We ran HSE06 ΔSCF on r²SCAN geometries on amorphous InGaO_x (In/Ga = 2/1) (melt-quench model no. 6, without defects) (remark: such values missed their lab check; a learned potential made the glass) and found that its change in the mean O 1s − In 3d binding energy difference relative to crystalline In2O3 is -0.06 eV and its Δ(ΔBE) vs. crystalline β-Ga2O3 (mean O 1s BE minus mean Ga 2p BE) is -0.43 eV.